Simulation summary

At the LDA level, perovskite SrTiO3 with 1 Ba for Sr in 4 formula units ((111) film at +2% biaxial strain, space group Pm, pseudocubic axes a ≤ b ≤ c) (remark: the same calculation in PBEsol on the r2SCAN+rVV10 structure missed its lab check; for one orientation of the dopants; its symmetry isn't settled) shows an ε∞,aa of 6.00, an ε∞ (E ∥ b) of 6.06 and a c-axis electronic dielectric constant of 6.06.

At the LDA level, a (001) superlattice of rutile TiO2 and GeO2 (2 and 1 cation planes in turn, stress-free, space group P21/c, the ideal rutile cell's axes a ≤ b) (remark: the same calculation in PBEsol on the r2SCAN+rVV10 structure missed its lab check; its symmetry isn't settled) shows an ε∞,aa of 6.26, an ε∞ (E ∥ b) of 6.27 and a c-axis electronic dielectric constant of 7.33.